Calculations on a polar o-phase (Pca21) ZrO2 (011) film with 8 layers of metal ions and vacuum on both sides (c as the polar axis, O exchanged for F on the negative surface and F⁻ adsorbed on the positive surface, 3 of each per 1×2 cell of area 76 Å²) with r²SCAN+rVV10 (remark: not checked against measurements; it may have no barrier to the lower form; only metastable) yield a mean bond length of F bound to 1 cation (at the polarization's positive face) of 1.92 Å, a mean Bader charge of F bound to 1 cation (at the polarization's positive face) of -0.71 e, a mean M–(μ_2-F) bond distance on the face with positive bound charge of 2.19 angstrom, an average Bader charge on F atoms bonded to 2 cations at the positively polarized surface of -0.79 e, a mean M–(μ_2-O) bond distance on the face with positive bound charge of 2.01 angstrom and an average Bader charge on O atoms bonded to 2 cations at the positively polarized surface of -1.27 e.
With r²SCAN+rVV10, we obtain for a vacuum-separated Hf0.5Zr0.5O2 (100) slab containing 6 cation layers and constructed from the monoclinic structure (space group P21/c) (Hf/Zr/Hf/Zr plane sequence, 1 O replaced per side per 27 Å² cell, with 2 F for every O removed) (remark: not checked against measurements) a mean bond length of F bound to 1 cation (at the face with the lower vacuum level) of 1.91 Å, a mean Bader charge of F bound to 1 cation (at the face with the lower vacuum level) of -0.69 e, a mean cation–F bond length for 2-coordinate F on the lower-vacuum-level side of 2.10 angstrom, a ⟨q_Bader⟩ of F bound to 2 cations at the lower-E_vac surface of -0.74 e, a mean cation–O bond length for 2-coordinate O on the lower-vacuum-level side of 1.96 angstrom and a ⟨q_Bader⟩ of O bound to 2 cations at the lower-E_vac surface of -1.18 e.
Calculations on a free-standing (112) film of 8 cation layers cut from tetragonal (P42/nmc) HfO2 (indexed on a 3.6 × 3.6 × 5.2 Å cell, with 1 HF taken up on each face per 36 Å² cell) with r²SCAN+rVV10 (remark: not checked against measurements; it may have no barrier to the lower form; only metastable) yield a mean cation–fluorine bond length for 1-fold coordinated surface fluorine of 1.93 angstrom, a mean q_Bader of surface F bound to 1 cation of -0.72 e, an avg. bond length of surface O (CN = 3) of 2.08 angstrom, a Bader partial charge averaged over surface oxygen atoms bridging 3 cations of -1.30 e, an average bond length of surface OH bonded to 1 metal atom of 1.91 angstrom and an avg. OH Bader charge (at the surface, bound to 1 cation) of -0.59 e.